monoclinic CaSi2O5 by r²SCAN => maximum phonon frequency at Γ (simulation cell) 1025 cm⁻¹